First-principles data

LuSe₂ (C2/m, monoclinic)
functional: DFT (PBEsol)
remark: without LO-TO splitting
top optical phonon: 283 cm-1

FrCsAg₂Te₂ (P3̄m1, trigonal)
functional: hybrid DFT (HSE06)
remark: without LO-TO splitting
top optical phonon: 125 cm-1

Pd₃Se₂ (R32, rhombohedral), at 7.5 GPa
functional: DFT (r2SCAN)
remark: without LO-TO splitting
top optical phonon: 244 cm-1

MoPt3 (Pmmn), -0.8% biaxial strain in the (100) plane
functional: DFT (PBEsol)
remark: without LO-TO splitting
top optical phonon: 204 cm-1

ZrSn3SSe7 (P3m1)
functional: rVV10
remark: without LO-TO splitting
top optical phonon: 286 cm-1

SrGe2Br5Cl (Cm)
functional: DFT (r2SCAN)
remark: without LO-TO splitting
top optical phonon: 190 cm-1

CsKAsH (P3m1), on the lattice of CsKPH
functional: DFT-LDA
remark: doubtful: it relaxed to a cell whose proportions differ from the given one's by over 8%; without LO-TO splitting
top optical phonon: 1814 cm-1

CsKRb2Te2 (P-3m1)
functional: vdW-DF
remark: without LO-TO splitting
top optical phonon: 108 cm-1

VRh (Pmma, orthorhombic), on the lattice of CrRh
functional: DFT (PBEsol)
remark: without LO-TO splitting
top optical phonon: 306 cm-1

Ni₃PdCd₈ (Pm3̄m, cubic), on the lattice of Ni3PdIn8
functional: MACE-MPA-0 (machine-learned potential)
remark: without LO-TO splitting
top optical phonon: 151 cm-1

HgGeF₆ (R3̄, rhombohedral)
functional: vdW-DF2
remark: without LO-TO splitting
top optical phonon: 554 cm-1

PbFCl-type lanthanum fluoroselenide (P4/nmm, tetragonal)
functional: DFT-LDA
remark: without LO-TO splitting
top optical phonon: 304 cm-1

Li₂H₄O₂BrI (Pmm2, orthorhombic), +0.5% uniaxial strain along [001]
functional: DFT-LDA
remark: without LO-TO splitting
top optical phonon: 3312 cm-1

CsPdCl₃ (C2/m, monoclinic)
functional: DFT-LDA
remark: without LO-TO splitting
top optical phonon: 370 cm-1

CdZn₃Se₃Te (Pmm2, orthorhombic), +2.4% uniaxial strain along [010], other dimensions held
functional: DFT (PBEsol)
remark: without LO-TO splitting
top optical phonon: 213 cm-1

cubic manganese hexafluorozirconate
functional: PET-OMat-S (machine-learned potential)
remark: without LO-TO splitting
top optical phonon: 619 cm-1